Computed values

crystal	system	theory	remark	O 1s BE (vs. E_F, one-point calibration to experiment) [eV]
bare NiAl(110) surface	O atom (bonded to W, and to Al of the surface) of intact adsorbed WOCl4, 1.08 nm⁻² coverage	r2SCAN ΔSCF on r2SCAN+rVV10 geometries	its lab check passed, but had no case like this; partly dissociated, with a bond stretched by over 18%	530.49